NiCuGe$_2$O$_6$ in C2/c by r2SCAN+U => Ge–O nearest-neighbor distance 1.73 Å, Cu–O nearest-neighbor distance 1.92 Å, Ni–O nearest-neighbor distance 2.04 Å
Pt$_2$Y$_2$S$_7$ in Fd$\bar{3}$m by r²SCAN => Pt–S nearest-neighbor distance 2.39 Å, Y–S nearest-neighbor distance 2.64 Å
Sn$_2$IrY$_3$ in Pnma by r²SCAN => Ir–Sn nearest-neighbor distance 2.74 Å, Y–Ir nearest-neighbor distance 2.88 Å
Fe$_4$HfB$_2$ in P4$_2$/mnm by r²SCAN => Fe–B nearest-neighbor distance 2.13 Å, Hf–B nearest-neighbor distance 2.60 Å